Simulation summary

When Hf3SnO8 (P1) is calculated with the study of doping limits (r2SCAN, against HSE06's band edges), the p-type doping limit above the valence-band top is 1.06 eV and the n-type doping limit below the conduction-band bottom is 0.92 eV.

We ran the study of doping limits (r2SCAN, against HSE06's band edges) on CaAsP2 (P-1) and found that its p-type doping limit above the valence-band top is -1.00 eV, its n-type doping limit below the conduction-band bottom is -0.54 eV and its lower doping limit is -1.00 eV.